Computed values

| Formula | Space group | Method | Size of the Bi NMR quadrupolar coupling CQ [MHz] | Bi NQR frequency ν_NQR (highest line) [MHz] |
|---|---|---|---|---|
| Au3In2Bi | Cmcm | r2SCAN meta-GGA | 159 | 26.4 |